Computed values

InP [F-43m], in shear on (111) along [1-10], other stresses relaxed / r2SCAN meta-GGA / interatomic distance of the most elongated In-P neighbor pair at 0% applied shear strain 2.558 Å / interatomic distance of the most elongated In-P neighbor pair at 1.4% applied shear strain 2.558 Å / interatomic distance of the most elongated In-P neighbor pair at 3.5% applied shear strain 2.558 Å / interatomic distance of the most elongated In-P neighbor pair at 7% applied shear strain 2.561 Å / interatomic distance of the most elongated In-P neighbor pair at 10.5% applied shear strain 2.566 Å / interatomic distance of the most elongated In-P neighbor pair at 14% applied shear strain 2.573 Å